First-principles data

[DFT-r2SCAN] Ge1 O4 Po1 in I41/a, tetragonal: optical dielectric constant = 5.62, wavenumber of the softest optical phonon = 86 1/cm, highest zone-centre vibrational frequency including the LO shift = 788 1/cm
[DFT-r2SCAN] LaAgCdP2 in P3m1: optical dielectric constant = 13.24, lowest optical phonon frequency at Γ = 69 1/cm, highest zone-centre vibrational frequency including the LO shift = 290 1/cm
[DFT-HSE06] C1 F1 N2 Sc1 in P4/mbm, tetragonal: optical dielectric constant = 3.23, lowest optical phonon frequency at Γ = 113 1/cm, highest zone-centre vibrational frequency including the LO shift = 2190 1/cm
[DFT-HSE06] Bi2 Li1 O6 Sb1 in R3, rhombohedral: optical dielectric constant = 4.54, lowest optical phonon frequency at Γ = 75 1/cm, highest zone-centre vibrational frequency including the LO shift = 675 1/cm
[DFT-r2SCAN] Na2Sn2O3 in P1: optical dielectric constant = 4.83, wavenumber of the softest optical phonon = 102 1/cm, highest zone-centre vibrational frequency including the LO shift = 686 1/cm, frequency of Na vibrating in phase with its periodic images = 184 1/cm
[DFT-r2SCAN] beta-TaON: optical dielectric constant = 7.90, lowest optical phonon frequency at Γ = 130 1/cm, highest zone-centre vibrational frequency including the LO shift = 845 1/cm, lowest polar phonon frequency = 196 1/cm, static birefringence Δn(0) = 1.35
[DFT-HSE06] Cs2Cd(SeO3)2 in R-3m: optical dielectric constant = 2.98, lowest optical phonon frequency at Γ = 59 1/cm, highest zone-centre vibrational frequency including the LO shift = 832 1/cm
[DFT-r2SCAN] Ge1 I3 Rb1 in Cc, monoclinic: optical dielectric constant = 5.08